First-principles data

the loss of one H atom from adsorbed CH₃CHCHCH₂ to the Ir(111) surface, leaving CH₂CHCHCH₂* and H* was studied in optB88-vdW//rev-vdW-DF2 (remark: the same calculation in rev-vdW-DF2 missed its lab check), where its activation barrier from the adsorbed reactant equals 0.67 eV. Within rev-vdW-DF2, the surface reaction CH₂N(CH₂)CHC(CH₂)O_ads → CH₂NCHC(CH₂)O_ads + CH₂_ads over Cu(111) (remark: this method missed its lab check) is found to have an activation barrier from the adsorbed reactant of 1.49 eV. Within rev-vdW-DF2, the surface reaction cyclo[C(CC)CHCHC(CO)CHCH](ads) → cyclo[C(CC)CHCHCCHCH](ads) + CO(ads) on Ru(10-11) (remark: this method missed its lab check) is found to have an activation barrier from the adsorbed reactant of 0.93 eV. AlH(CH₃)₂Cl(ads) → AlH(CH₃)₂(ads) + Cl(ads) on Al-terminated Al₃Ti(110) was studied in rev-vdW-DF2 (remark: this method missed its lab check), where its activation barrier from the adsorbed reactant equals 0.21 eV. the reaction Ir(cod)* → Ir(cyclo[CCH2CH2CHCHCH2CH2CH])* + H* on Si-terminated IrSi(011) (axes b < a < c) (cod: 1,5-cyclooctadiene) was studied in rev-vdW-DF2 (remark: this method missed its lab check), where its activation barrier from the adsorbed reactant equals 1.41 eV. the loss of one H atom from adsorbed CH₄ to the Pt(111) surface, leaving CH₃* and H* was studied in optB88-vdW//rev-vdW-DF2 (remark: the same calculation in rev-vdW-DF2 missed its lab check), where its activation barrier from the adsorbed reactant equals 0.78 eV and its energy of the transition state relative to the gas-phase reactant equals 0.59 eV. Within r2SCAN+rVV10//rev-vdW-DF2, BN* dissociation to B* and N* on the Al/Ni-terminated NiAl(110) surface (remark: the same calculation in rev-vdW-DF2 missed its lab check) is found to have an activation barrier from the adsorbed reactant of 1.82 eV. Within RPBE//rev-vdW-DF2, the loss of one N atom from adsorbed CH₃C(O)N to the Ni(111) surface, leaving CH₃CO* and N* is found to have an activation barrier from the adsorbed reactant of 1.14 eV. Within rev-vdW-DF2, the reaction AlH(N(CH3)2)* → Al(N(CH3)2)* + H* on Al-terminated RuAl(100) (remark: this method missed its lab check) is found to have an activation barrier from the adsorbed reactant of 0.93 eV. Sc(C₂H₅)Br₂* → Sc(C₂H₄)Br₂* + H* on Al/Sc-terminated Al₃Sc(111) was studied in r2SCAN+rVV10//rev-vdW-DF2 (remark: the same calculation in rev-vdW-DF2 missed its lab check; the barrier may be too low, as DFT didn't follow the whole path), where its activation barrier from the adsorbed reactant equals 0.85 eV. the loss of one H atom from adsorbed CHCHC(C)O to the Mo(321) surface, leaving CCHC(C)O* and H* was studied in optB88-vdW//rev-vdW-DF2 (remark: the same calculation in rev-vdW-DF2 missed its lab check), where its activation barrier from the adsorbed reactant equals 0.55 eV. the reaction CH3CH2CH2C* → CH3CH2CHC* + H* on Al/Ir-terminated IrAl(110) was studied in r2SCAN+rVV10//rev-vdW-DF2 (remark: the same calculation in rev-vdW-DF2 missed its lab check), where its activation barrier from the adsorbed reactant equals 0.66 eV.